TASK predicts that Rb2CaThSe4 [P2/m] has a theoretical smallest direct gap of 3.410 eV. r²SCAN predicts that rhombohedral CdSnAsSb [R3m] ([0001] axis strained uniaxially by +1.5%) has an a-axis lattice constant of 4.465 Å, a lattice parameter c of 22.23 Å, a calculated density of 5.553 g/cm3, an average nearest-neighbour interatomic distance of 2.668 Å, a minimum distance from As to its nearest neighbors of 2.582 Å and a longest As bond length in the first coordination shell of 2.626 Å. Stillinger-Weber (force field) gives Hg4SSeTe2 [P3m1] a polycrystalline shear modulus in the Voigt-Reuss-Hill approximation of 16.26 GPa, a Young's modulus (Voigt–Reuss–Hill average) of 43.89 GPa, a C11 of 70.07 GPa, a C12 of 38.86 GPa, a C13 of 35.86 GPa and a C33 of 77.36 GPa. LDA gives TlTeH [P-1] a lowest Γ-point phonon frequency excluding acoustic modes (imaginary reported as negative) of 25.36 cm^-1. SCAN0 predicts that BeZnSi2As4 [I-4] has a volume of 19.8 Å³/atom. v2-sregTM predicts that tetragonal TaVTi4Ga2 [I4/mmm] has a theoretical bandgap energy of 0.00 eV. HSE06+D3(BJ) gives monoclinic N2S3O2 [C2/c] (at p = 2 GPa) a volume of 15.2 Å³/atom. PET-OMat-S (machine-learned potential) predicts that Sn3Ge3Pb4 [R3m] (remark: without LO-TO splitting) has a highest-frequency Γ mode without LO–TO splitting of 193 cm^-1. r²SCAN gives rhombohedral AlRhH6 [R-3m] a density of states within about 0.2 eV of the Fermi energy of 0.119 states/eV per atom. optB88-vdW predicts that tetragonal BaAl4GeSi2 [P4/mmm] has a formation enthalpy of -0.13 eV atom⁻¹. HSE gives monoclinic HfSn2GeO8 [P2/m] a calculated density of 7.468 g/cm3, an average nearest-neighbour interatomic distance of 1.986 Å, an a-axis lattice constant of 4.674 Å, a b lattice parameter of 3.126 Å, a lattice parameter c of 9.383 Å and a lattice angle β of the conventional cell of 90.53 degrees. MS-PBEl predicts that CuSi [Immm] has a volume of 13.8 Å³/atom.